Calculated properties

Nb$_5$Zr$_4$ (P-3m1, no. 164) was studied in PET-MAD-S 1.6 (machine-learned potential) (remark: doubtful: it relaxed to a cell whose proportions differ from the given one's by over 8%; without LO-TO splitting), where its top zone-centre optical mode equals 166 cm⁻¹.
Within GGA-PBEsol, ZnLuPO (R-3m, no. 166) (remark: without LO-TO splitting) is found to have a top zone-centre optical mode of 477 cm⁻¹.
H$_5$PCl$_2$ (Imm2, no. 44) was studied in HSE06+D3(BJ) (remark: without LO-TO splitting), where its top zone-centre optical mode equals 2416 cm⁻¹.
Within SevenNet-l3i5 (machine-learned potential), Al$_5$IrNi$_2$Co$_2$ (P2/m, no. 10) (remark: without LO-TO splitting) is found to have a top zone-centre optical mode of 393 cm⁻¹.
Within MACE-MPA-0 (machine-learned potential), Pt$_3$Co$_4$Fe$_3$ (P3m1, no. 156) (remark: without LO-TO splitting) is found to have a top zone-centre optical mode of 253 cm⁻¹.
Al$_3$Ga$_3$ScN$_7$ (Cm, no. 8) was studied in MACE-MPA-0 (machine-learned potential) (remark: without LO-TO splitting), where its top zone-centre optical mode equals 761 cm⁻¹.
Within MACE-MPA-0 (machine-learned potential), Hf$_2$SeS (P-3m1, no. 164) (remark: without LO-TO splitting) is found to have a top zone-centre optical mode of 294 cm⁻¹.
BiIn$_2$Cu (R3m, no. 160) was studied in SevenNet-0 (machine-learned potential) (remark: without LO-TO splitting), where its top zone-centre optical mode equals 128 cm⁻¹.
Within SevenNet-0 (machine-learned potential), Bi$_4$CuPd$_3$Sr$_2$ (P-4m2, no. 115) (remark: without LO-TO splitting) is found to have a top zone-centre optical mode of 149 cm⁻¹.
dibarium nitride (Ba$_2$N) (R-3m, no. 166) was studied in rev-vdW-DF2 (remark: without LO-TO splitting), where its top zone-centre optical mode equals 324 cm⁻¹.
CrMo$_{11}$ (Cmmm, no. 65) was studied in PET-OMat-S (machine-learned potential) (remark: without LO-TO splitting), where its top zone-centre optical mode equals 246 cm⁻¹.
Within PET-OMat-S+D3(BJ) (machine-learned potential), C$_{18}$H$_4$I$_4$N$_4$S$_4$ (P-1, no. 2) (remark: without LO-TO splitting) is found to have a top zone-centre optical mode of 3125 cm⁻¹.
Zn2Pd6B (Fm-3m) was studied in GGA-PBEsol (remark: without LO-TO splitting), where its top zone-centre optical mode equals 623 cm⁻¹.
Co$_8$Hf$_3$Sc (R3m, no. 160) was studied in MACE-MPA-0 (machine-learned potential) (remark: without LO-TO splitting), where its top zone-centre optical mode equals 302 cm⁻¹.
Within SevenNet-l3i5 (machine-learned potential), In5Ga3As8 (Pm) (remark: without LO-TO splitting) is found to have a top zone-centre optical mode of 224 cm⁻¹.
Within PET-OMAD-S (machine-learned potential), Mg$_3$BeS$_2$Se$_2$ (R3m, no. 160) (remark: without LO-TO splitting) is found to have a top zone-centre optical mode of 535 cm⁻¹.
Within GGA-PBEsol, ScBi2AlGaN5 (Cm) (remark: without LO-TO splitting) is found to have a top zone-centre optical mode of 727 cm⁻¹.
Ni$_4$Ru$_5$Nb$_3$ (Pmmm, no. 47) was studied in GGA-PBEsol (remark: without LO-TO splitting), where its top zone-centre optical mode equals 248 cm⁻¹.
Within GGA-PBEsol, ReNa$_2$F$_6$ (P-3m1, no. 164) (remark: without LO-TO splitting) is found to have a top zone-centre optical mode of 620 cm⁻¹.
Within GGA-PBEsol, Ba$_3$SSe$_2$ (P-3m1, no. 164) (remark: without LO-TO splitting) is found to have a top zone-centre optical mode of 204 cm⁻¹.
AlSr$_3$ (P4/mmm, no. 123) was studied in PET-OMat-S (machine-learned potential) (remark: without LO-TO splitting), where its top zone-centre optical mode equals 165 cm⁻¹.
Ga6AlN3P4 (R3m) was studied in PET-OMat-S (machine-learned potential) (remark: without LO-TO splitting), where its top zone-centre optical mode equals 678 cm⁻¹.
Within PET-OMat-S (machine-learned potential), InBP2 (P3m1) (remark: without LO-TO splitting) is found to have a top zone-centre optical mode of 703 cm⁻¹.
RuNbN (P4/nmm, no. 129) was studied in HSE06 hybrid DFT (remark: without LO-TO splitting), where its top zone-centre optical mode equals 644 cm⁻¹.
Within GGA-PBEsol, Rb2CdGeO4 (I-4) (remark: without LO-TO splitting) is found to have a top zone-centre optical mode of 727 cm⁻¹.
Within SG4, Ga$_4$Al$_2$As$_3$Bi$_3$ (P3m1, no. 156) (remark: without LO-TO splitting) is found to have a top zone-centre optical mode of 310 cm⁻¹.
Within GGA-PBEsol, Pd$_2$La$_3$Ge$_2$ (Immm, no. 71) (remark: without LO-TO splitting) is found to have a top zone-centre optical mode of 204 cm⁻¹.
Within EAM (force field), Mo$_6$NiTa$_2$ (C2/m, no. 12) (remark: without LO-TO splitting) is found to have a top zone-centre optical mode of 251 cm⁻¹.
Within N12, Zn3N2 (R-3c) (remark: without LO-TO splitting) is found to have a top zone-centre optical mode of 530 cm⁻¹.
Ge$_2$Cd$_2$STe$_3$ (P4/mmm, no. 123) was studied in SevenNet-0 (machine-learned potential) (remark: without LO-TO splitting), where its top zone-centre optical mode equals 166 cm⁻¹.
GeSi2C2Sn (I-4m2) was studied in PET-OMat-S (machine-learned potential) (remark: without LO-TO splitting), where its top zone-centre optical mode equals 610 cm⁻¹.
Within PET-OMat-S (machine-learned potential), La2YO2 (I4/mmm) (remark: without LO-TO splitting) is found to have a top zone-centre optical mode of 414 cm⁻¹.